DFT results

| formula | space group | system | functional | remark | result |
|---|---|---|---|---|---|
| Ni7Cd2B7 | Imma | - | r²SCAN, with faces that a learned potential relaxed and DFT didn't | - | nanoparticle formation energy ΔEf at a size of 5 nm, using slab models relaxed only with a machine-learned interatomic potential -0.073 eV/atom |
| Cu2SnF6 | C2/m, monoclinic | - | r²SCAN | - | magnetization M 0.00 μB/atom |
| cubic Laves phase HfW2(100) slab | - | - | r²SCAN | - | surface energy 3.40 J/m^2 |
| NaSrLaF6 | P3 | - | r²SCAN | - | magnetization M 0.00 μB/atom |
| VCo2Zn | Fm-3m, cubic | - | r²SCAN | - | cell volume per atom 11.7 Å³/atom |
| ZrIn3(114) slab | I4/mmm, tetragonal | - | r²SCAN+rVV10 | - | vacuum work function 4.16 eV |
| Y3CNF2 | R3m, rhombohedral | - | HSE | - | ΔEf -2.32 eV/atom |
| LiAlSiO4(121) slab | Imma, orthorhombic | - | r²SCAN | - | surface energy 1.61 J/m^2 |
| ZnO with Li impurities at 10^18 cm⁻³, grown at 1100 °C under conditions corresponding to 0.3 on a scale from anion-poor (0) to anion-rich (1) | - | - | r²SCAN | - | EF(300 K) 1.16 eV; log₁₀(compensating charge density/cm⁻³) 17.93; log10 of the solubility limit in cm⁻³ 20.70; dopant supersaturation -0.596 eV |
| Hg3PCl3 | P-3m1, trigonal | - | r²SCAN+rVV10 | without LO-TO splitting | highest Γ-point phonon frequency 397 cm-1 |
| Li2Al3SbO8 | R-3m, rhombohedral | - | r²SCAN | - | density ρ 4.20 g/cm³; signed distance to the hull of all other phases (positive above) 28 meV atom⁻¹; cohesive energy per atom 5.48 eV/atom |
| LuAgGe | P-62m, hexagonal | - | r²SCAN | - | density ρ 10.04 g/cm³; signed distance to the hull of all other phases (positive above) -57 meV atom⁻¹; cohesive energy per atom 4.33 eV/atom; density of states at the Fermi level 0.10 per eV per atom |
| InIrV2O8 | C2/m, monoclinic | N substituting for O | the study of a defect (r²SCAN, against HSE06's band edges) | - | formation energy of the defect with the Fermi level at mid-gap, under growth conditions that favour it 2.95 eV; acceptor-related emission peak energy 1.05 eV; defect capture barrier Eb (classical) 0.86 eV |
| WS2 with Nb impurities at 10^19.7 cm⁻³, grown at 900 °C under conditions corresponding to 0.6 on a scale from anion-poor (0) to anion-rich (1) | - | - | HSE06 with PBEsol spin-orbit shift | - | acceptor ionization energy EA 0.177 eV |
| layer of sphalerite-structure BP 20 micrometres thick containing 4 × 10¹⁵ dopants per cubic centimetre | - | - | GGA-PBEsol | - | mixing enthalpy ΔH_mix relative to the binaries 0.0 meV atom⁻¹ |
| CaMgSi | Pnma | - | r²SCAN | - | ΔEf -0.50 eV/atom |